{"formula": "Ge(111) with 1 ML on-top H (one per top Ge) and 7.2 O/nm² adsorbed", "case": "periodic surface cell, 1.25 nm² in area", "xc": "HSE06//r2SCAN+rVV10", "remark": "r2SCAN+rVV10 missed its lab check on level shifts", "modification-induced vacuum level shift, measured against the potential deep inside the slab [eV]": 0.61}